First-principles data

| Compound | Space group | Case | Theory | Specific surface energy [J m⁻²] |
|---|---|---|---|---|
| (100)-oriented W7Mo5 surface | C2/m | 20.0 Å thick film | r2SCAN | 3.30 |
| MgRhZn | I4/mmm | (001) surface, 6.8 Å film | PBEsol | 0.83 |